First-principles data

HSE06-D3(BJ)//r2SCAN+rVV10 run on (111) surface of silicon with one F atop every top-layer Si atom, etch step (*Si)2SiF2 + F(g) → (*Si)SiF3 + *Si• (F• breaking the Si-Si back bond; once the site has reacted with 1 F2), lateral cell area of 1.15 nm² (remark: not checked against measurements; an adsorbed atom starts beneath the surface; the path was followed in a higher electronic state) finished: ΔE_rxn (separated reactants → product) = -4.09 eV